Crystal & Symmetry & Theory & Remark & Magnetization M [μB per atom] \\
\hline
ZnGa$_4$As$_4$S & R3m & HSE06 & - & 0.00 \\
La$_3$BiO$_2$ & I4/mmm & r2SCAN & - & 0.00 \\
gallium(II) sulfide & P4$_2$/m & r2SCAN+rVV10 & - & 0.00 \\
Ca4Ni3V(P2O7)4 & P1 & r2SCAN+U & the magnetic order is undecided & 0.02 \\